Task: estimate the transition-state theory on r2SCAN+rVV10 (no better than guessing on published processes) result for the initial uptake of bis(cyclopentadienyl)ruthenium with no inhibitor on bare ruthenium (0001) vs. F- and NH-terminated amorphous Si3N4 (4.3 F and 4.3 NH per nm²) (10 Pa precursor partial pressure) (remark: this method missed its lab check on sticking probabilities; first steps on ideal surfaces, not a film's selectivity; one patch of a glass that a learned potential made; the limits are for a further step that takes 1 s or no time; the slab has a lower form; this approach missed its lab check on selectivity; uptake on Ru(0001) may be too high; uptake on fluorinated Si3N4 may be too high).
Answer: lower limit of the decadic logarithm of the Ru(0001)/fluorinated Si3N4 uptake rate ratio at 150 °C 25.1 and upper-bound log10 uptake-rate ratio, Ru(0001) to fluorinated Si3N4, at 150 °C 27.8